First-principles data

Within rev-vdW-DF2, PO* dissociation to O* and P* on the Ir(211) surface (remark: this method missed its lab check) is found to have an activation energy (Ea) relative to the adsorbed reactant state of 0.74 eV.

Within rev-vdW-DF2, CH₃CH₂CH* → CH₃CH₂C* + H* on the Si-terminated Mo₃Si(110) surface (remark: this method missed its lab check) is found to have an activation energy (Ea) relative to the adsorbed reactant state of 0.39 eV.

An In atom (bonded to 5 O; 3.32 Å from the defect) at an O vacancy (charge +2; the missing O was bonded to 3 In; nearest metals In at 2.3 Å, In at 2.5 Å, In at 3.0 Å, In at 3.2 Å and In at 3.3 Å) in amorphous oxide with a metal composition of In:Ga:Zn = 5:1:6 was studied in HSE06 on r²SCAN geometries (remark: such values missed their lab check, which had only other elements; a learned potential made the glass; includes a lasting rearrangement of the glass), where its ¹¹⁵In quadrupole coupling C_Q (eQV_zz/h) equals 138 MHz.

Within r2SCAN meta-GGA, a complex of Ge incorporated on the Si sublattice and the H interstitial in β-Si₃N₄ (charge -1) is found to have an average partial charge from Bader analysis of 2 nitrogen atoms 3.3 Å away from the defect center of -2.33 e and a net Bader charge of one silicon atom located 3.3 Å from the centre of the defect of 3.12 e.

Within B2GP-PLYP-D3(BJ)//ωB97X-D3(BJ), the process TiH₃Cl(g) + e⁻ → TiH₃(g) + Cl⁺(g) + 2e⁻ (remark: not checked against measurements) is found to have a 0 K thermochemical threshold energy of 17.38 eV.

interstitial O in amorphous In-Ga-Zn oxide (In:Ga:Zn = 1:3:2) (at a site where it rests at charge 0 as a peroxide ion, with O bonded to Zn at 1.98 Å, Zn at 2.07 Å, and O bonded to Ga at 1.85 Å, Ga at 2.13 Å, Fermi level at the conduction band minimum, against ½O2) was studied in r2SCAN meta-GGA (remark: a learned potential made the glass; not checked against measurements, and a related check on crystals missed; one site in one model), where its E_form, charge state 0 equals 0.84 eV.

An Al atom (bonded to 2 C and Cl, and to O of the surface) of intact adsorbed AlMe2Cl on clean (100)-oriented MgO surface (coverage 0.71 per nm²) was studied in HSE06 ΔSCF on r²SCAN+rVV10 geometries (remark: not checked against measurements), where its ΔEB(Al 2p3/2) relative to gaseous Me2AlCl (reference Al bound to 2 C and Cl) equals -2.94 eV.

Within r²SCAN+rVV10, a free-standing (110) slab of polar orthorhombic (Pca21) ZrO₂ with 8 cation layers (polar axis c, with 3 × (O added as a peroxide) on each face per 37 Å² cell) (remark: not checked against measurements) is found to have a mean bond length of peroxide O bound to 3 cations (at the surface) of 2.18 Å and a mean Bader charge of peroxide O bound to 3 cations (at the surface) of -0.80 e.